First-principles data

formula & symmetry & system & functional & remark & formation energy [eV] \\
\hline
tetragonal CrCo4Ga3 & #123 & neutral cobalt-on-chromium antisite, 32-atom cell, from the pure elements & r2SCAN & - & -0.10 \\
In4P3As & P3m1 & neutral In vacancy (site 4 of 4), 32-atom cell, from the pure elements & r²SCAN+D3(BJ) & - & 4.53 \\
orthorhombic NbW2ReSe8 & #44 & neutral selenium-site vacancy (site 4 of 4), 24-atom cell, from the pure elements & r²SCAN+rVV10 & - & 3.09 \\
monoclinic SrIrZnO5 & #15 & neutral zinc-site vacancy, 32-atom cell, from the pure elements & PBEsol & doubtful & 3.56 \\
trigonal Ba3ScTa2O9 & #164 & neutral barium-on-tantalum antisite, 30-atom cell, from the pure elements & HSE06 & doubtful: it includes the strain energy of another functional's geometry & 5.53 \\
orthorhombic In2Al & #70 & neutral aluminum interstitial, 36-atom cell, In-rich & r²SCAN+D3(BJ)-ATM+SOC & doubtful: it includes the strain energy of another functional's geometry & -0.03 \\
cubic Cu7Zn & #225 & neutral copper-site vacancy (next to 12 Cu), 32-atom cell, Cu-rich & vdW-DF & doubtful: it includes the strain energy of another functional's geometry & 0.71 \\
tetragonal CaYPd5Si2 & #123 & neutral palladium-site vacancy (12-fold site), 36-atom cell, from the pure elements & r²SCAN+rVV10 & - & 1.82 \\
cubic IrRhCuSi & #216 & neutral rhodium-on-silicon antisite, 32-atom cell, from the pure elements & MACE-MPA-0 (machine-learned potential) & - & 2.83 \\
SrCaZnPAs & Cmc21 & neutral Zn-on-P antisite, 30-atom cell, from the pure elements & HSE06 & doubtful: it includes the strain energy of another functional's geometry & 3.74 \\
orthorhombic SiSn & #69 & neutral tin-site vacancy, 32-atom cell, Sn-rich & BEEF-vdW & doubtful: it includes the strain energy of another functional's geometry & 0.88 \\
monoclinic Mg4Zn4S7Se & #6 & neutral sulfur-site vacancy (site 7 of 7), 32-atom cell, from the pure elements & PBEsol & - & 3.94 \\